Simulation summary

According to ωB97X-D3(BJ), an intermediate of the gas-phase reaction Hf(N(CH3)2)3Cp + cyclo[OSiH2OSiH2] → Hf(OSiH2OSiH2N(CH3)2)(N(CH3)2)2Cp (singlet, with both the old and the new bonds; second reactant: a molecular model of a siloxane ring of two Si; surface modeled: silica) has an entropy at 298 K and 1 bar relative to the separated reactants of -214.5 J/(mol K) and a total Hirshfeld charge on the first reactant's atoms of 0.20 e.